When hexagonal Ba₂CrNbO₆ (P6₃/mmc) is calculated with r2SCAN meta-GGA, the volume is 13 Å³ per atom.
When orthorhombic NiGe (Pnma) is calculated with r2SCAN+rVV10, the ratio of the second-greatest to the greatest of the three principal plasma energies is 0.96, the share of sunlight that a flat surface absorbs is 44 %, the transmittance of daylight through a film 10 nm thick is 21 %, the plasmonic quality −ε1/ε2 at 633 nm is 0.00, the reflectance at 633 nm is 56 % and the contrast of the reflectance between polarisations at 633 nm is 12 points.
We ran the Boltzmann equation for a metal (r2SCAN, scaled by Ziman's formula, with PBEsol's spin-orbit correction) on rhombohedral Pb₄As₃ (R-3m) and found that its phonon-limited resistivity at 77 K by Ziman's formula in r2SCAN, with any correction for spin-orbit coupling is 10.75 μΩ cm.
When B2 ScAl (Pm-3m) is calculated with r2SCAN meta-GGA, the energy of formation is -0.5 eV per atom.
We ran r2SCAN+rVV10 on the (103) tetragonal KAu₃In₄ surface (P4/mmm) and found that its surface energy is 0.7 J/m².
When orthorhombic Hf₄SiN₂ (Cmcm) is calculated with r2SCAN meta-GGA, the calculated band gap is 0.0 eV.
We ran r2SCAN meta-GGA on Sr2NbO4 (I4/mmm) and found that its shear modulus is 69 GPa and its Young's modulus is 178 GPa.
When the (10-17) rhombohedral BiSn₃Te₄ surface (R-3m) is calculated with r2SCAN+rVV10, the ionization potential is 4.6 eV.